Simulation summary

formula & space group & system & method & result \\
\hline
EuIr2Pb2 & P4/nmm & - & PBE+U & lattice constant a 4.646 Å; c 11.29 Å \\
Bi2TeSe & P3m1 & +1.5% biaxial strain in the (0001) plane & PBE+D3(BJ) & lattice constant a 4.383 Å; c 22.73 Å; D_calc 8.225 g/cm3; mean nearest-neighbour distance 3.029 Å; shortest Bi–neighbor distance in the first coordination shell 2.920 Å; first-shell Bi bond distance (max.) 3.396 Å \\